Simulation summary

- Sb3AsSe3 (space group R3m, #160): r2SCAN meta-GGA calculated smallest direct gap 1.930 eV